crystal, space group, theory, result
TiMo3S2Te6, "P3m1, No. 156", rev-vdW-DF2, enthalpy of formation -0.45 eV per atom
MoCu3S4, "P-43m, No. 215", PBEsol+SOC, magnetic moment per atom 0.11 Bohr magnetons per atom